* gas-phase dissociation GeHMe3 → GeHMe2 + CH3: B2GP-PLYP-D3(BJ)//ωB97X-D3(BJ) (remark: not checked against measurements) 0 K bond dissociation energy 3.36 eV
* the gas-phase dissociation SO2F2 → SO2F + F: PBE0-D3(BJ)//ωB97X-D3(BJ) (remark: not checked against measurements) 0 K bond dissociation energy 4.37 eV